compound & space group & case & functional & remark & result \\
\hline
MgAl$_{2}$SiN$_{4}$ & Pmn2$_{1}$ & - & HSE & - & computed minimum direct band gap 5.80 eV \\
PdAu2 & P-3m1 & - & r²SCAN & - & volume 16.6 Å3/atom \\
MgBeTe$_{2}$ & Pna2$_{1}$ & start: r²SCAN & GW (G0W0@r2SCAN) & - & computed band gap 3.96 eV \\
Co6O7(OH)5 & P1 & - & r2SCAN+U & the magnetic order is undecided & magnetization M 0.04 μB/atom \\
α-NaAlO2 & R-3m & - & r²SCAN & - & self-trapped hole (STH) binding energy 0.77 eV; energy of the self-trapped hole level above the valence band maximum 2.19 eV \\
Pt$_{2}$PdSi(1 1 0) surface & Pnma & - & r²SCAN & - & surface energy 1.60 J/m^2 \\
RbPb$_{2}$I$_{4}$Br(0 0 1) surface & C2/m & - & band alignment in G0W0 (on r2SCAN's bands) & about 1.5 eV less on a face of like energy & G0W0 driving force for photocatalytic hydrogen evolution at pH 7 1.18 eV \\
ZnInSnN3 & Pnnm & - & HSE & - & computed minimum direct band gap 0.96 eV \\
GdBi$_{30}$CrSe$_{40}$S$_{8}$ & P1 & - & r2SCAN+rVV10 & - & volume 29.9 Å3/atom \\
AlSeF$_{7}$ & P$\bar{1}$ & - & r2SCAN+rVV10 & - & volume 13.8 Å3/atom \\
Ti3TaN4 & Pm-3m & (100) surface & RPBE & - & CO adsorption energy using the revised PBE functional of Hammer, Hansen and Nørskov -0.95 eV \\
K$_{2}$Ir$_{3}$Sb$_{3}$ & P6$_{3}$/mcm & - & r2SCAN+rVV10 & - & volume 30.7 Å3/atom \\
Hg$_{3}$CdIn$_{2}$O$_{4}$(BO$_{3}$)$_{2}$ & Pbam & - & HSE & - & computed minimum direct band gap 1.97 eV; bandgap calculated with spin–orbit coupling (SOC) 1.90 eV \\
CsYSc$_{4}$Zr$_{2}$N$_{8}$ & R$\bar{3}$m & - & r²SCAN & - & elastic shear modulus 106 GPa; elastic modulus (E) 262 GPa \\
BaMg3Ga2Ge2O10Cl2 & P-1 & carriers: electrons & HSE06 with spin-orbit coupling where it matters, at 300 K & - & density of states effective mass for electrons m$_{de}$ with the HSE06 hybrid functional 0.37 m₀ \\
CoNiSi$_{2}$(1 0 0) surface & Pmn2$_{1}$ & - & r²SCAN & - & surface energy 2.20 J/m^2 \\
Nb$_{6}$Si$_{2}$O$_{11}$(0001) surface & R$\bar{3}$m & - & r²SCAN & - & surface energy 0.98 J/m^2 \\
ThPt$_{3}$(1 1 0) surface & Pm$\bar{3}$m & - & r²SCAN & - & work function 4.20 eV \\
CdIn$_{2}$SiP$_{4}$ & Pmn2$_{1}$ & - & HSE & - & magnetization M 0.00 μB/atom \\
ThAl3 & P63/mmc & (30-31) surface & r²SCAN & - & work function 3.68 eV \\
Ti$_{8}$P$_{9}$ & P6$_{3}$/mmc & - & r²SCAN & - & density 4.08 g/cm³; energy relative to competing phases 32 meV per atom; crystal binding energy relative to isolated atoms 5.20 eV atom⁻¹; electronic DOS g(E$_{F}$) 0.40 per eV per atom \\
rock salt EuO & - & He in an interstitial position ($\mathrm{He_{i}}$) & r²SCAN & - & binding energy (BE) of one additional He atom -1.57 eV; volume occupied by a single inserted He atom 6.6 Å^3; ΔM$_{tot}$ of the cell on adding one He atom 0.25 μB \\
Ti$_{2}$RuIr(1 0 1) surface & P4/mmm & - & r²SCAN & - & surface energy 2.36 J/m^2 \\
HfZrO4 & P21/c & - & HSE & - & computed minimum direct band gap 5.37 eV \\